## Zr5Sn3Sb in P63/mcm
DFT-r2SCAN results
states at the Fermi level: 0.40 per eV per atom

## cubic MgHfIr2 in Fm-3m
DFT-r2SCAN results
states at the Fermi level: 0.052 per eV per atom

## hexagonal BaPtP in P-6m2
DFT-r2SCAN results
states at the Fermi level: 0.45 per eV per atom

## hexagonal ZrTaGaC in P-6m2
DFT-r2SCAN results
states at the Fermi level: 0.34 per eV per atom